Calculated properties

When SiH3N(CH3)2 adsorbed on Si-terminated HfSi(210) (axes b < c < a) is calculated with optB88-vdW//rev-vdW-DF2 (remark: the same calculation in rev-vdW-DF2 missed its lab check on binding energies), the harmonic free energy of adsorption at 10 Pa (200 °C) is -0.32 eV, the harmonic free energy of adsorption at 10 Pa (300 °C) is -0.02 eV and the harmonic free energy of adsorption at 10 Pa (400 °C) is 0.27 eV.